Simulation summary

formula; symmetry; system; theory; remark; Griffith fracture toughness K_Ic (min. over crack front orientations) [MPa m^0.5]; ideally brittle (Griffith) mode I toughness, maximised over crack front orientation [MPa m^0.5]
orthorhombic titanium monosilicide (TiSi); Pnma, no. 62; cleavage fracture on (010) planes, FeB-type structure, axes b < c < a; r²SCAN; "this method missed its lab check; leaves out plastic flow and lattice trapping"; 1.03; 1.06
hexagonal scandium (Sc); P6₃/mmc, no. 194; cleavage fracture on (101̄0) planes; r²SCAN; "this method missed its lab check; a lower, probably false magnetic state was set aside; leaves out plastic flow and lattice trapping"; 0.447; 0.452
cubic gallium arsenide (GaAs); F4̄3m, no. 216; cleavage fracture on (111) planes; r²SCAN; "this method missed its lab check; may depend on the slab's thickness; leaves out plastic flow and lattice trapping"; 0.476; 0.479
Al2O3; R-3c; cleavage on the (01-11) plane, corundum-type structure; r²SCAN; "this method missed its lab check; may depend on the slab's thickness; leaves out plastic flow and lattice trapping"; 1.41; 1.42